Computed values

La on Al's site in alpha-Al2O3 (space group R-3c) (net spin 1 μB at charge +1 and 0 μB at charge 0) was studied in HSE06 (remark: such energies were too low in their lab check), where its vertical optical emission energy, conduction band to defect, charge +1 before capture equals 5.67 eV and its vertical valence-band-to-defect transition energy, initial charge +1 equals 2.44 eV.
Within r²SCAN, Sr/Nb co-doped tetragonal ZrO2 (P42/nmc) with 6.25% Sr and 12.5% Nb on the cation sites (fully relaxed, single Zr26Nb4Sr2O64 SQS) (remark: not checked against measurements; the tetragonal cell is distorted, and is tetragonal only on average) is found to have a shortest edge length of the pseudo-cubic unit cell of 5.109 Å, an intermediate pseudocubic lattice constant of 5.133 Å and a max(a_pc, b_pc, c_pc) of 5.346 Å.